| Formula | Symmetry | Method | Result |
|---|---|---|---|
| LiSr2TcH6 | P-3m1 | DFT (r2SCAN) | principal component of the electric field gradient at the hydrogen site 0.69 ×10²¹ V/m²; EFG asymmetry (H) 0.06; magnitude of CQ(H) 0.048 MHz; frequency of the uppermost H NQR line 0.036 MHz |
| AgRhF₆ | P2₁/c, No. 14 | DFT (r2SCAN) | principal component of the electric field gradient at the silver site -14.1 ×10²¹ V/m²; EFG asymmetry (Ag) 0.25; principal component of the electric field gradient at the rhodium site -16.2 ×10²¹ V/m²; EFG asymmetry (Rh) 0.39 |
| Ti₄WGa₃ | I4/mmm, No. 139 | DFT (r2SCAN) | principal component of the electric field gradient at the titanium site -3.79 ×10²¹ V/m²; EFG asymmetry (Ti) 0.64; magnitude of CQ(Ti) 22.6 MHz; frequency of the uppermost Ti NQR line 4.64 MHz; principal component of the electric field gradient at the tungsten site 2.14 ×10²¹ V/m²; EFG asymmetry (W) 0.00 |
| La₆NiRu₂ | C2/m, No. 12 | DFT (r2SCAN) | principal component of the electric field gradient at the nickel site -2.01 ×10²¹ V/m²; EFG asymmetry (Ni) 0.52; magnitude of CQ(Ni) 7.87 MHz; frequency of the uppermost Ni NQR line 4.11 MHz; principal component of the electric field gradient at the ruthenium site -4.44 ×10²¹ V/m²; EFG asymmetry (Ru) 0.48 |
| Na3Tl2I5 | R-3m | r2SCAN+rVV10 | principal component of the electric field gradient at the thallium site -3.46 ×10²¹ V/m²; EFG asymmetry (Tl) 0.00 |
| ordered RhSn₀.₅Si₀.₅ | Pmmn, No. 59 | DFT (r2SCAN) | principal component of the electric field gradient at the rhodium site 6.28 ×10²¹ V/m²; EFG asymmetry (Rh) 0.87; principal component of the electric field gradient at the tin site -10.9 ×10²¹ V/m²; EFG asymmetry (Sn) 0.82; principal component of the electric field gradient at the silicon site 2.40 ×10²¹ V/m²; EFG asymmetry (Si) 0.33 |
| Ba₈PdAg₂ | C2/m, No. 12 | DFT (r2SCAN) | principal component of the electric field gradient at the palladium site -3.63 ×10²¹ V/m²; EFG asymmetry (Pd) 0.94; magnitude of CQ(Pd) 57.9 MHz; frequency of the uppermost Pd NQR line 15.5 MHz; principal component of the electric field gradient at the silver site -3.15 ×10²¹ V/m²; EFG asymmetry (Ag) 0.04 |
| Zr2FeIr3 | R-3m | DFT (r2SCAN) | principal component of the electric field gradient at the zirconium site 1.51 ×10²¹ V/m²; EFG asymmetry (Zr) 0.30; magnitude of CQ(Zr) 6.41 MHz; frequency of the uppermost Zr NQR line 1.89 MHz; principal component of the electric field gradient at the iron site -5.45 ×10²¹ V/m²; EFG asymmetry (Fe) 0.14 |
| RbBiMnCl₆ | P3̄1c, No. 163 | r2SCAN+U+rVV10 | principal component of the electric field gradient at the rubidium site -1.26 ×10²¹ V/m²; EFG asymmetry (Rb) 0.00; magnitude of CQ(Rb) 4.06 MHz; frequency of the uppermost Rb NQR line 2.03 MHz; principal component of the electric field gradient at the bismuth site 1.99 ×10²¹ V/m²; EFG asymmetry (Bi) 0.00 |
| FeRuRh₂ | I4/mmm, No. 139 | DFT (r2SCAN) | principal component of the electric field gradient at the iron site 1.79 ×10²¹ V/m²; EFG asymmetry (Fe) 0.11; principal component of the electric field gradient at the ruthenium site 1.50 ×10²¹ V/m²; EFG asymmetry (Ru) 0.13; magnitude of CQ(Ru) 16.7 MHz; frequency of the uppermost Ru NQR line 4.99 MHz |
| C₂₀H₂₂Ag₂F₁₂O₄S₄ | P1̄, No. 2 | r2SCAN+rVV10 | principal component of the electric field gradient at the silver site 8.85 ×10²¹ V/m²; EFG asymmetry (Ag) 0.71 |
| MgAgAu4 | C2/m | DFT (r2SCAN) | principal component of the electric field gradient at the magnesium site 0.44 ×10²¹ V/m²; EFG asymmetry (Mg) 0.62; magnitude of CQ(Mg) 2.10 MHz; frequency of the uppermost Mg NQR line 0.591 MHz; principal component of the electric field gradient at the silver site 5.89 ×10²¹ V/m²; EFG asymmetry (Ag) 0.44 |
| BaSr2F8 | Immm | DFT (r2SCAN) | principal component of the electric field gradient at the barium site -13.2 ×10²¹ V/m²; EFG asymmetry (Ba) 0.08; magnitude of CQ(Ba) 75.3 MHz; frequency of the uppermost Ba NQR line 37.7 MHz; principal component of the electric field gradient at the strontium site -3.07 ×10²¹ V/m²; EFG asymmetry (Sr) 0.19 |
| Fr₂PoCl₆ | Fm3̄m, No. 225 | r2SCAN+rVV10 | principal component of the electric field gradient at the francium site 0.00 ×10²¹ V/m²; principal component of the electric field gradient at the polonium site 0.00 ×10²¹ V/m²; principal component of the electric field gradient at the chlorine site 13.9 ×10²¹ V/m²; EFG asymmetry (Cl) 0.00; magnitude of CQ(Cl) 27.5 MHz; frequency of the uppermost Cl NQR line 13.8 MHz |
| CaPd₆Ag₅ | Immm, No. 71 | DFT (r2SCAN) | principal component of the electric field gradient at the calcium site -0.24 ×10²¹ V/m²; EFG asymmetry (Ca) 0.86; magnitude of CQ(Ca) 0.239 MHz; frequency of the uppermost Ca NQR line 0.047 MHz |
| Cu6AlSi | Pmm2 | DFT (r2SCAN) | principal component of the electric field gradient at the aluminum site 0.35 ×10²¹ V/m²; EFG asymmetry (Al) 0.08; magnitude of CQ(Al) 1.23 MHz; frequency of the uppermost Al NQR line 0.368 MHz; principal component of the electric field gradient at the silicon site -1.03 ×10²¹ V/m²; EFG asymmetry (Si) 0.19 |
| La₂RuCu₂ | C2/m, No. 12 | DFT (r2SCAN) | principal component of the electric field gradient at the ruthenium site -10.6 ×10²¹ V/m²; EFG asymmetry (Ru) 0.63; magnitude of CQ(Ru) 118 MHz; frequency of the uppermost Ru NQR line 33.1 MHz |
| Hg₅N₄ | C2/m, No. 12 | r2SCAN+rVV10 | principal component of the electric field gradient at the nitrogen site -11.3 ×10²¹ V/m²; EFG asymmetry (N) 0.00; magnitude of CQ(N) 5.58 MHz; frequency of the uppermost N NQR line 4.20 MHz |
| Ca₃ScRhO₆ | R3̄c, No. 167 | DFT (r2SCAN) | principal component of the electric field gradient at the calcium site -1.24 ×10²¹ V/m²; EFG asymmetry (Ca) 0.83; magnitude of CQ(Ca) 1.23 MHz; frequency of the uppermost Ca NQR line 0.243 MHz; principal component of the electric field gradient at the scandium site -5.28 ×10²¹ V/m²; EFG asymmetry (Sc) 0.00 |
| Sc₂P | Pnma, No. 62 | DFT (r2SCAN) | principal component of the electric field gradient at the phosphorus site 2.51 ×10²¹ V/m²; EFG asymmetry (P) 0.43 |
| SrPbF₄ | P4/mmm, No. 123 | DFT (r2SCAN) | principal component of the electric field gradient at the fluorine site -1.16 ×10²¹ V/m²; EFG asymmetry (F) 0.95 |
| BaAg₂Cl₆ | Immm, No. 71 | r2SCAN+rVV10 | principal component of the electric field gradient at the silver site -5.03 ×10²¹ V/m²; EFG asymmetry (Ag) 0.86; principal component of the electric field gradient at the barium site -4.37 ×10²¹ V/m²; EFG asymmetry (Ba) 0.28; magnitude of CQ(Ba) 24.9 MHz; frequency of the uppermost Ba NQR line 12.6 MHz |
| TbRh₂B₂C | I4/mmm, No. 139 | DFT (r2SCAN) | principal component of the electric field gradient at the carbon site -2.80 ×10²¹ V/m²; EFG asymmetry (C) 0.00 |
| PbY₂O₂ | I4/mmm, No. 139 | DFT (r2SCAN) | principal component of the electric field gradient at the lead site -79.2 ×10²¹ V/m²; EFG asymmetry (Pb) 0.00; principal component of the electric field gradient at the yttrium site 4.50 ×10²¹ V/m²; EFG asymmetry (Y) 0.00; principal component of the electric field gradient at the oxygen site 1.22 ×10²¹ V/m²; EFG asymmetry (O) 0.00 |